Simulation summary

Ca3S2Br2 (R-3m) | r2SCAN+rVV10 | atomic volume: 26.5 A^3/atom
MgLa2Si2Te2 (P-3m1) | GGA-PBEsol | electron-phonon resistivity at 300 K: 31.5 micro-ohm cm
Sn5Nb3Cs2Br (P-3m1) | r²SCAN | calculated energy band gap: 0.00 eV
Zn15Tm2Li2 (R-3m) | r²SCAN | atomic volume: 15.3 A^3/atom
Pb3InS3Br (R3m) | r2SCAN with spin-orbit coupling | proportion of conduction band edge spin polarization along one axis, r2SCAN meta-GGA: 69 % | CBM spin splitting (r2SCAN): 52 meV | fraction of the valence-band-edge spin texture along a single axis (r2SCAN): 50 % | VB-edge spin splitting Δ_v from r2SCAN: 28 meV | CBM Rashba splitting parameter calculated with r²SCAN: 1.22 eV Å
ZrCu2 (I4/mmm), wavelength: 633, thickness: 10 | PBE, from the optical spectrum | free-carrier plasma energy: 2.77 eV
GaCuCl4 (P-42c) | r2SCAN+rVV10 with independent particles and HSE06's gap, where absorption reaches 1 per μm (remark: by direct transitions alone, 0.09 eV above the indirect gap) | threshold energy hν for an absorption coefficient of 1 per micron: 3.90 eV
In2BaTe (Cmcm) | r2SCAN+rVV10, from the optical spectrum | free-carrier plasma energy: 4.54 eV
Pb2CaLi6O6 (R-3) | r²SCAN | hole effective mass in the heaviest direction: 7.78 m0 | energy separation between the highest and second-highest valence bands at the VBM k-point: 0.29 eV | minimum energy separation to the next conduction band for states near the CBM: 0.96 eV | closest approach in energy of the top valence band to the next lower band around the VBM: 0.12 eV
MgHgPb (P4mm) | r²SCAN | atomic volume: 24.3 A^3/atom
Ga3Cu3SiSe8 (P-4) | DD-r2SCANH with spin-orbit coupling | calculated energy band gap: 1.95 eV
KBrCl4 (I4/mcm) | r2SCAN+rVV10 | atomic volume: 28.9 A^3/atom
Mo4O11Br2 (C2) | a learned potential, harmonic, on a structure that the potential relaxed and DFT didn't | minimum optical mode frequency at Γ from a machine-learning force field (MLFF, imaginary modes negative): 39 1/cm | highest zone-centre mode wavenumber from an ML force field neglecting LO/TO splitting: 963 1/cm | lowest phonon frequency at cell-doubling wavevectors from a machine-learning potential (negative if imaginary): -51 1/cm | frequency of the most unstable phonon mode with a machine-learned interatomic potential (negative, or 0 if all modes are stable): -51 1/cm | upper limit of the phonon spectrum predicted by an ML potential: 1051 1/cm
Bi2Pd2La (P4/nmm) | r²SCAN | total magnetic moment per atom: 0.00 Bohr magnetons per atom
BiIn (P4/nmm) | r²SCAN | electron-phonon resistivity at 300 K: 48.0 micro-ohm cm [observed: resistivity 100 μΩ cm]
HfGeTe (P4/nmm) | r2SCAN+D4 | theoretical density: 9.87 g/cm3 | decomposition energy ΔE_d (compound minus competing phases): 22 meV per atom | electronic DOS g(E_F): 0.12 per eV per atom [observed: density 9.88 g/cm³ (tetragonal, X-ray density)]
Hg4BF5 (Cm) | optB86b-vdW | E_form: -1.67 eV per atom
Cs2O2 (Immm) | r²SCAN | theoretical density: 4.70 g/cm3 | decomposition energy ΔE_d (compound minus competing phases): -84 meV per atom | atomization energy per atom: 2.91 eV per atom [observed: density 4.74 g/cm³ (powder, X-ray density)]
BeThB (P-6m2) | GGA-PBEsol | logarithmically averaged phonon energy ħω_log: 19.3 meV | clean-limit London penetration depth: 49 nm | superconducting coherence length in the clean limit: 53 nm | relative spread of the superconducting gap Δ_k across the Fermi surface: 19 % | λ_ep⟨(ħω)²⟩: 865 meV²
Ca4Na (P63/mmc) | r²SCAN | phonon-limited resistivity at 300 K along the most conductive direction (r2SCAN): 7.33 micro-ohm cm | maximum-to-minimum directional resistivity ratio from the r²SCAN functional: 1.64 | phonon contribution to the resistivity at 77 K (Ziman formula, r2SCAN meta-GGA): 1.86 micro-ohm cm | temperature coefficient of the phonon-limited resistivity at 300 K in r2SCAN: 0.35 % per K | Drude mean free time of electrons at 300 K from the r2SCAN functional: 35.7 fs | plasma energy ħω_p (r2SCAN): 3.72 eV
Mo2Si3 (I4/mmm) | r²SCAN | theoretical density: 6.75 g/cm3 | decomposition energy ΔE_d (compound minus competing phases): 198 meV per atom | atomization energy per atom: 5.30 eV per atom | electronic DOS g(E_F): 0.67 per eV per atom
Ta3Pb2RbO10 (Amm2) | r²SCAN | theoretical density: 8.34 g/cm3 | decomposition energy ΔE_d (compound minus competing phases): 24 meV per atom | atomization energy per atom: 6.27 eV per atom
δ-TiH2 (Fm-3m) | r²SCAN (remark: the magnetic order is undecided) | total magnetic moment per atom: 0.07 Bohr magnetons per atom
Mo2BC (Cmcm) | GGA-PBE | E_form: -0.27 eV per atom